Computed values

## La2CuSn6 (Amm2, no. 38), (010) slab, 6.7 Å film
HISS results
calculated band gap: 0.0 eV

## Ni3Cu2Ga (P-3m1, no. 164), (10-10) slab, 10.3 Å film
DFT-HSE06 results
calculated band gap: 0.0 eV

## Bi3Sb2S (C2/m, no. 12)
DFT-HSE06 results
calculated band gap: 0.0 eV

## Y2ZnIn (P4/mmm, no. 123), (110) slab, 7.6 Å film
DFT-r2SCAN results
calculated band gap: 0.0 eV

## ordered Ba0.8Sr0.2Zn (P4/mmm, no. 123), (101) slab, 11.6 Å film
rev-vdW-DF2 results
calculated band gap: 0.0 eV

## ordered Hf0.25Zr0.75N (P4/mmm, no. 123), (110) slab, 6.8 Å film
DFT-HSE06 results
calculated band gap: 0.0 eV

## Pd4Cu5 (Immm, no. 71), (001) slab, 10.6 Å film
HISS results
calculated band gap: 0.0 eV

## rock-salt lead(II) telluride, (110) slab, 9.1 Å film
r2SCAN+rVV10 results
calculated band gap: 1.2 eV
measured: bulk PbTe (cubic, Fm-3m): band gap = 0.29 eV (300 K)

## cubic vanadium mononitride
AM05 results
calculated band gap: 0.0 eV
measured: band gap = 0 eV (NaCl type, a metal, no gap)

## Co5Ni2, slab model of the (001) surface, about 11 Å thick ({210} on the underlying cubic axes), with Fe for the outermost Co
DFT-HSE06 results
calculated band gap: 0.0 eV

## In2Ga2AlN5 (C2, no. 5), (100) slab, 11.1 Å film
MS1 results
calculated band gap: 0.7 eV

## InGaAlAs3 (P3m1, no. 156)
GW (G0W0 from r2SCAN) results
calculated band gap: 1.1 eV

## Ca2Au2PSb (P3m1, no. 156), (11-20) slab, 6.7 Å film
HSE12s results
calculated band gap: 1.6 eV

## Sr3CoC3N3 (P6_3/m, no. 176)
DFT-HSE06 results
calculated band gap: 1.7 eV

## Ag2Bi2ZrO4Se2 (I4/mmm, no. 139)
DFT-HSE06 results
calculated band gap: 1.4 eV

## Ca2AgPdZn (C2/c, no. 15)
DFT-PBEsol results
calculated band gap: 0.0 eV

## La2AgAuSi2 (C2/m, no. 12)
HISS results
calculated band gap: 0.0 eV

## Mn3Cr5Fe3Si5 (R3m)
PBEsol+DMFT results
calculated band gap: 0.0 eV

## Ti4C2SSe (P-6m2, no. 187), (11-20) slab, 8.0 Å film
DFT-HSE06 results
calculated band gap: 0.0 eV

## Bi2SSeI2 (Pm, no. 6), nanosheet, 3 layers
rVV10 results
calculated band gap: 1.2 eV

## aluminium chloride (AlCl3) (R-3, no. 148), nanosheet, 2 layers
HLE17 results
calculated band gap: 6.3 eV

## Cs2PdH2 (Pnnm), (001) surface, 10.8 Å film
DFT (LDA) results
calculated band gap: 1.7 eV

## TiSb3P (Pm, no. 6)
DFT-HSE06 results
calculated band gap: 0.0 eV

## InSn3 (P6_3/mmc, no. 194), (0001) slab, 10.9 Å film
DFT-r2SCAN results
calculated band gap: 0.0 eV